{"compound": "Bi2YS4Cl", "space_group": "C2/m, #12", "system": "on the lattice of Bi2InS4Cl", "method": "DSH", "computed smallest direct gap [eV]": 3.069}
{"compound": "Y2AlSi", "space_group": "Amm2, #38", "method": "DFT (PBEsol)", "enthalpy of formation [eV per atom]": -0.71}
{"compound": "Ta4ReTe10", "space_group": "Cm, #8", "system": "+1% biaxial strain in the (001) plane", "method": "r2SCAN+rVV10", "density of states within about 0.4 eV of the Fermi energy [states/eV per atom]": 0.471, "strain-induced change in total energy [meV atom⁻¹]": 1.385, "mean in-plane stress σ∥ (positive = tensile) [GPa]": 0.861}
{"compound": "simple cubic bismuth", "space_group": "Pm-3m, #221", "method": "r2SCAN meta-GGA", "density of states within about 0.2 eV of the Fermi energy [states/eV per atom]": 0.536, "average band velocity magnitude at EF [10⁵ m/s]": 17.58}